Simulation summary

r²SCAN+rVV10 run on lone vanadium adatom on suspended monolayer 1H-MoS2 with a molybdenum monovacancy (remark: this method missed its lab check) finished: depth of the deepest binding site below the free-atom energy (positive if bound) = 12.26 eV, energy at the penetration transition state, referenced to the free atom = -6.35 eV, energy at the most stable site relative to bulk V = -7.35 eV, ΔETS for passing through the sheet (ref. bulk V) = -1.44 eV, energy at the most stable site relative to an adatom on the pristine sheet = -9.82 eV, energy of the penetration transition state referenced to the adatom on the pristine sheet = -3.91 eV
rev-vdW-DF2 on r²SCAN+rVV10 geometries run on one Rh atom on free-standing monolayer 1T-TiS2 with two S vacancies, one in each face and as close as they can be (remark: the same calculation in r2SCAN+rVV10 missed its lab check; includes a lasting relaxation of the sheet; the empty opening is metastable) finished: depth of the deepest binding site below the free-atom energy (positive if bound) = 5.47 eV, energy at the penetration transition state, referenced to the free atom = -4.77 eV, energy at the most stable site relative to an adatom on the pristine sheet = -0.34 eV, energy of the penetration transition state referenced to the adatom on the pristine sheet = 0.36 eV
PBEsol on rescaled r²SCAN geometries run on cubic Rh (space group Fm-3m, No. 225), Al_Rh-C_i pair, 4.27 Å pair in a 108-site cell, 1 host atom common to both first shells, C–Rh coordination number 6 (remark: not checked against measurements) finished: pair binding energy (positive when binding is favorable) = 0.042 eV
RPBE on r²SCAN+rVV10 geometries run on isolated Y atom on unsupported graphene with a divacancy whose rim has 4 C sites occupied by O (remark: the same calculation in r2SCAN+rVV10 missed its lab check) finished: depth of the deepest binding site below the free-atom energy (positive if bound) = 3.99 eV, energy at the penetration transition state, referenced to the free atom = -2.08 eV, energy at the most stable site relative to an adatom on the pristine sheet = -3.04 eV, energy of the penetration transition state referenced to the adatom on the pristine sheet = -1.13 eV
RPBE on rescaled r²SCAN geometries run on Al (space group Fm-3m), Cu-S pair (Cu on Al's site and S off-centre on a vacant Al site), 108-site supercell, 4.10 Å apart, on lattice sites 4.88 Å apart, sharing 2 host neighbours, S beside 3 Al (remark: the same calculation in r2SCAN missed its lab check on indium's pairs in Cu and Ag; takes r2SCAN's k-mesh correction, which is too large for this functional; may include binding to the vacancy beside S; may not be converged with the k-mesh) finished: pair binding energy (positive when binding is favorable) = 0.052 eV
rev-vdW-DF2 on r²SCAN+rVV10 geometries run on one Rh atom on suspended single-layer 1H-WS2 with two vertically aligned S vacancies, one per face (remark: the same calculation in r2SCAN+rVV10 missed its lab check) finished: depth of the deepest binding site below the free-atom energy (positive if bound) = 4.83 eV, energy at the penetration transition state, referenced to the free atom = -1.62 eV, energy at the most stable site relative to an adatom on the pristine sheet = -1.84 eV, energy of the penetration transition state referenced to the adatom on the pristine sheet = 1.37 eV
r²SCAN+rVV10 run on single Pt atom on freestanding monolayer 1H-MoS2 with a top-and-bottom S pair both substituted by O (remark: this method missed its lab check; a site away from the opening is lower) finished: depth of the deepest binding site below the free-atom energy (positive if bound) = 2.81 eV, energy at the most stable site relative to bulk Pt = 3.30 eV, energy at the most stable site relative to an adatom on the pristine sheet = 0.31 eV
RPBE on rescaled r²SCAN geometries run on cubic Cu (space group Fm-3m, No. 225), complex of an interstitial O atom and a substitutional P_Cu defect, cell with 108 lattice sites, defect–defect distance 3.24 Å, 3 bridging host atoms, O 6-fold coordinated to Cu (remark: not checked against measurements; may not be converged with the k-mesh) finished: pair binding energy (positive when binding is favorable) = 0.029 eV
rev-vdW-DF2 run on one Sc atom on free-standing pristine monolayer 1H-TaS2 (remark: the same calculation in r2SCAN+rVV10 missed its lab check) finished: depth of the deepest binding site below the free-atom energy (positive if bound) = 6.40 eV, energy at the penetration transition state, referenced to the free atom = -2.08 eV, energy at the most stable site relative to bulk Sc = -2.28 eV, ΔETS for passing through the sheet (ref. bulk Sc) = 2.04 eV
rev-vdW-DF2 on r²SCAN+rVV10 geometries run on single Y atom on freestanding monolayer 1H-MoS2 with a top-and-bottom S pair both substituted by O (remark: the same calculation in r2SCAN+rVV10 missed its lab check) finished: depth of the deepest binding site below the free-atom energy (positive if bound) = 3.65 eV, energy at the penetration transition state, referenced to the free atom = 0.51 eV, energy at the most stable site relative to an adatom on the pristine sheet = -1.12 eV, energy of the penetration transition state referenced to the adatom on the pristine sheet = 3.05 eV
r²SCAN+rVV10 run on one Sb atom on free-standing monolayer graphene with a single-hexagon pore of six missing atoms (remark: this method missed its lab check) finished: depth of the deepest binding site below the free-atom energy (positive if bound) = 5.67 eV, energy at the most stable site relative to bulk Sb = -2.88 eV, energy at the most stable site relative to an adatom on the pristine sheet = -5.51 eV
r²SCAN+rVV10 run on one Ir atom on free-standing monolayer 1H-MoS2 with Nb in place of one Mo (remark: this method missed its lab check) finished: depth of the deepest binding site below the free-atom energy (positive if bound) = 4.08 eV, energy at the penetration transition state, referenced to the free atom = -0.93 eV, energy at the most stable site relative to bulk Ir = 3.50 eV, ΔETS for passing through the sheet (ref. bulk Ir) = 6.65 eV, energy at the most stable site relative to an adatom on the pristine sheet = -0.88 eV, energy of the penetration transition state referenced to the adatom on the pristine sheet = 2.27 eV
RPBE on r²SCAN+rVV10 geometries run on single Sn atom on freestanding pristine monolayer 1H-MoTe2 (remark: the same calculation in r2SCAN+rVV10 missed its lab check; a lower state that displaces an atom of the sheet isn't counted) finished: depth of the deepest binding site below the free-atom energy (positive if bound) = 0.70 eV
HSE06+rVV10 on r²SCAN+rVV10 geometries run on single iron atom on free-standing graphene with a four-atom vacancy centred on one C with its three neighbours, its 6 edge atoms each bonded to one H (remark: the same calculation in r2SCAN+rVV10 missed its lab check) finished: depth of the deepest binding site below the free-atom energy (positive if bound) = 1.37 eV, energy at the penetration transition state, referenced to the free atom = 0.19 eV, energy at the most stable site relative to an adatom on the pristine sheet = -1.23 eV, energy of the penetration transition state referenced to the adatom on the pristine sheet = 0.33 eV
RPBE on r²SCAN+rVV10 geometries run on one Cr atom on suspended single-layer 1H-MoSe2 with two vertically aligned Se vacancies, one per face (remark: the same calculation in r2SCAN+rVV10 missed its lab check) finished: depth of the deepest binding site below the free-atom energy (positive if bound) = 1.96 eV, energy at the penetration transition state, referenced to the free atom = -0.07 eV, energy at the most stable site relative to an adatom on the pristine sheet = -1.31 eV, energy of the penetration transition state referenced to the adatom on the pristine sheet = 0.58 eV
HSE06+rVV10 on r²SCAN+rVV10 geometries run on Na on free-standing pristine 1L 1H-MoS2 under +4% biaxial strain (tensile) (remark: the same calculation in r2SCAN+rVV10 missed its lab check) finished: depth of the deepest binding site below the free-atom energy (positive if bound) = 2.18 eV, energy at the penetration transition state, referenced to the free atom = 2.97 eV
RPBE on rescaled r²SCAN geometries run on cubic NiAl (space group Pm-3m, No. 221), pair of off-center substitutional O atoms on Ni sites, CsCl-type, 108-site cell, d(pair) = 4.14 Å, d(lattice sites) = 4.96 Å, 1 shared host NN, 4 Al + 1 Ni around each O (remark: not checked against measurements; may include binding to the vacancy beside O; the interaction reaches far, so further shells and periodic images may matter) finished: pair binding energy (positive when binding is favorable) = 0.196 eV
HSE06+rVV10 on r²SCAN+rVV10 geometries run on single K atom on freestanding pristine monolayer 1H-MoSe2 (remark: the same calculation in r2SCAN+rVV10 missed its lab check) finished: depth of the deepest binding site below the free-atom energy (positive if bound) = 1.58 eV, energy at the penetration transition state, referenced to the free atom = 6.03 eV
r²SCAN+rVV10 run on lone magnesium adatom on suspended monolayer 1H-WSe2 with one W vacancy and its entire first Se coordination shell of six atoms also vacant (remark: this method missed its lab check; the empty opening is metastable) finished: depth of the deepest binding site below the free-atom energy (positive if bound) = 4.09 eV, energy at the most stable site relative to bulk Mg = -2.27 eV, energy at the most stable site relative to an adatom on the pristine sheet = -3.82 eV
RPBE on r²SCAN+rVV10 geometries run on one Ru atom on unsupported 1T-PtSe2 monolayer with one missing Pt atom (remark: the same calculation in r2SCAN+rVV10 missed its lab check; a much deeper state that heals the lattice may be missing; a lower state that displaces an atom of the sheet isn't counted) finished: depth of the deepest binding site below the free-atom energy (positive if bound) = 5.55 eV, energy at the most stable site relative to an adatom on the pristine sheet = -2.96 eV
HSE06+rVV10 on r²SCAN+rVV10 geometries run on single Ti adatom on free-standing monolayer h-BN with one B monovacancy under 6% biaxial tensile strain (remark: the same calculation in r2SCAN+rVV10 missed its lab check) finished: depth of the deepest binding site below the free-atom energy (positive if bound) = 12.10 eV, energy at the penetration transition state, referenced to the free atom = -11.95 eV
RPBE on r²SCAN+rVV10 geometries run on single Hf atom on S-deficient freestanding monolayer 1T-SnS2, with a closest pair of S atoms removed from the top and bottom surfaces (remark: the same calculation in r2SCAN+rVV10 missed its lab check; a lower state that displaces an atom of the sheet isn't counted) finished: depth of the deepest binding site below the free-atom energy (positive if bound) = 6.73 eV, energy at the most stable site relative to an adatom on the pristine sheet = -0.74 eV
rev-vdW-DF2 on r²SCAN+rVV10 geometries run on one Cs atom on free-standing graphene with a divacancy whose 4 rim atoms each carry one H (remark: the same calculation in r2SCAN+rVV10 missed its lab check) finished: depth of the deepest binding site below the free-atom energy (positive if bound) = 1.67 eV, energy at the penetration transition state, referenced to the free atom = 5.96 eV, energy at the most stable site relative to an adatom on the pristine sheet = -0.14 eV, energy of the penetration transition state referenced to the adatom on the pristine sheet = 7.49 eV
r²SCAN+rVV10 run on one Ti atom on free-standing monolayer 1H-WSe2 with two neighbouring Se vacancies in the upper face (remark: this method missed its lab check) finished: depth of the deepest binding site below the free-atom energy (positive if bound) = 5.12 eV, energy at the most stable site relative to bulk Ti = -0.25 eV, energy at the most stable site relative to an adatom on the pristine sheet = -3.58 eV
rev-vdW-DF2 on r²SCAN+rVV10 geometries run on single Cr adatom on a free-standing pristine 1T-HfSe2 monolayer (remark: the same calculation in r2SCAN+rVV10 missed its lab check) finished: depth of the deepest binding site below the free-atom energy (positive if bound) = 2.43 eV
RPBE on r²SCAN+rVV10 geometries run on one Ti atom on free-standing monolayer 1H-MoS2 with a vacancy of one Mo and three of its S neighbours (cut from the upper face) (remark: the same calculation in r2SCAN+rVV10 missed its lab check) finished: depth of the deepest binding site below the free-atom energy (positive if bound) = 6.70 eV, energy at the most stable site relative to an adatom on the pristine sheet = -4.62 eV
RPBE on r²SCAN+rVV10 geometries run on single Cu adatom on a free-standing pristine 1T-PtSe2 monolayer (remark: the same calculation in r2SCAN+rVV10 missed its lab check) finished: depth of the deepest binding site below the free-atom energy (positive if bound) = 1.23 eV, energy at the penetration transition state, referenced to the free atom = 0.18 eV
HSE06+rVV10 on r²SCAN+rVV10 geometries run on lone potassium adatom on suspended monolayer graphene with a subnanometre one-ring pore (six C atoms removed) whose 6 edge atoms are each capped by one fluorine atom (remark: the same calculation in r2SCAN+rVV10 missed its lab check) finished: depth of the deepest binding site below the free-atom energy (positive if bound) = 1.62 eV, energy at the penetration transition state, referenced to the free atom = 0.42 eV, energy at the most stable site relative to an adatom on the pristine sheet = -0.29 eV, energy of the penetration transition state referenced to the adatom on the pristine sheet = 1.76 eV
r²SCAN+rVV10 run on single W atom on freestanding monolayer h-BN with a single B vacancy whose 3 rim atoms are exchanged for O (remark: this method missed its lab check; a lower state that displaces an atom of the sheet isn't counted) finished: depth of the deepest binding site below the free-atom energy (positive if bound) = 0.36 eV, energy at the most stable site relative to bulk W = 8.00 eV, energy at the most stable site relative to an adatom on the pristine sheet = -0.02 eV
HSE06+rVV10 on r²SCAN+rVV10 geometries run on single Al atom on free-standing monolayer 1H-WS2 with one S of the top layer substituted by O (remark: the same calculation in r2SCAN+rVV10 missed its lab check) finished: depth of the deepest binding site below the free-atom energy (positive if bound) = 1.82 eV, energy at the penetration transition state, referenced to the free atom = 2.98 eV, energy at the most stable site relative to an adatom on the pristine sheet = -0.66 eV, energy of the penetration transition state referenced to the adatom on the pristine sheet = 4.14 eV
HSE06+rVV10 on r²SCAN+rVV10 geometries run on single Ru atom on free-standing monolayer 1H-MoTe2 with one Te of the top layer substituted by O (remark: the same calculation in r2SCAN+rVV10 missed its lab check) finished: depth of the deepest binding site below the free-atom energy (positive if bound) = 4.12 eV, energy at the penetration transition state, referenced to the free atom = -2.09 eV, energy at the most stable site relative to an adatom on the pristine sheet = -1.66 eV, energy of the penetration transition state referenced to the adatom on the pristine sheet = 0.37 eV
RPBE on r²SCAN+rVV10 geometries run on one Sc atom on free-standing pristine monolayer GaS (remark: the same calculation in r2SCAN+rVV10 missed its lab check; a lower state that displaces an atom of the sheet isn't counted) finished: depth of the deepest binding site below the free-atom energy (positive if bound) = 2.14 eV